First-principles data

Formula & Space group & Method & Mean plasma frequency [eV] \\
\hline
monoclinic NbTiCa2O6 & P21/c, No. 14 & r2SCAN, from the Fermi surface & 3.19 \\
monoclinic ZnCdHg & C2/c, No. 15 & r2SCAN+rVV10, from the Fermi surface & 6.77 \\
orthorhombic CoTe2 & Pnma, No. 62 & r2SCAN, from the Fermi surface & 2.26 \\
tetragonal Zn2HgCu2 & I4/mmm, No. 139 & r2SCAN+rVV10, from the Fermi surface & 8.56 \\
SrY3Te4 & I4/mmm & r2SCAN+rVV10, from the Fermi surface & 4.38 \\
orthorhombic RhPaGe & Pnma, No. 62 & r2SCAN, from the Fermi surface & 0.67 \\
BaNb4O6 & P4/mmm & r2SCAN, from the Fermi surface & 3.22 \\
SnBi3As6 & R3m & r2SCAN+rVV10, from the Fermi surface & 2.76 \\